Computed values

- InGaZnO₄ [P2/m], aluminum-lithium pair (Al_Zn–Li_Zn), Ga and Zn ordered in rows, charge 0, atom: O with 2 Ga at 1.87 to 2.03 Å, 1 Li at 1.96 Å and 1 Zn at 1.96 Å, 2.0 Å from the defect: PBEsol ΔSCF on r2SCAN geometries (remark: such values missed their lab check) core-level O 1s binding-energy shift (relative to the same site in the perfect crystal) -0.36 eV, core-level O 1s binding-energy shift (relative to the mean over O's sites in the perfect crystal) -0.26 eV
- (111)-oriented TiN with O on every N site of the next growth layer and H attached to one of every three such O atoms, O atom (in HO2; bonded to H and O, and to Ti of the surface) of reacted O2 (turned into HO2 (with H from the slab, on Ti)), 1.08 nm⁻² coverage: r2SCAN ΔSCF on r2SCAN+rVV10 geometries (remark: not checked against measurements; an idealized termination; other products may be lower) core-level O 1s binding-energy shift (relative to O bonded to 2 H in gaseous H2O, after adding the adsorbate-free surface's work function) -3.08 eV, initial-state part of the O 1s shift (relative to O bonded to 2 H in gaseous H2O, after adding the adsorbate-free surface's work function) 2.27 eV, final-state (screening) part of the O 1s shift (relative to O bonded to 2 H in gaseous H2O, after adding the adsorbate-free surface's work function) -5.35 eV